Calculated properties

Calculations on the reaction O-HfCl3* + H2 → O-HfHCl2* + HCl (co-reactant's ligand exchange; following O-H* + HfCl4 → O-HfCl3* + HCl; the grafted Hf is bonded to one O and one OH of the surface) on hydroxylated α-cristobalite SiO2(101) with 4.9 single silanols per nm² (surface supercell of 1.63 nm²) with ωB97M-V//r2SCAN+rVV10 (remark: r2SCAN+rVV10 missed its lab check on barriers) yield an activation barrier (from the adsorbed state) of 1.86 eV, a transition-state energy (relative to the separated reactants) of 1.77 eV, a reverse barrier (from the adsorbed products) of 0.15 eV and an overall barrier (largest rise from any state to a later one, desorption included) of 1.95 eV.

With HSE06-D3(BJ)//r2SCAN+rVV10 with a ωB97M-V cluster correction, we obtain for the etch step (*Si)GeH2(OH) + HCl(g) → *SiH + GeH2Cl(OH)(g) (HCl breaking the last Ge-Si back bond) on Si(111):H (1 H per top Si) (in-plane cell area of 1.15 nm²) (remark: r2SCAN+rVV10 missed its lab check on barriers) an activation barrier (from the adsorbed state) of 1.92 eV, a transition-state energy (relative to the separated reactants) of 1.54 eV and a reverse barrier (from the adsorbed products) of 2.13 eV.